According to ωB97M-V//r2SCAN+rVV10, the reaction Ru(tmm)(CO)3 → Ru(tmm)(CO)2* + CO (Ru(tmm)(CO)3 = tricarbonyl(trimethylenemethane)ruthenium) on clean amorphous HfO<sub>2</sub> (slab cell with a surface area of 1.19 nm²) (remark: r2SCAN+rVV10 missed its lab check on barriers; one patch of a glass that a learned potential made; the adsorbed molecule has a nearly broken bond) has an activation energy from the adsorbed state of 1.30 eV.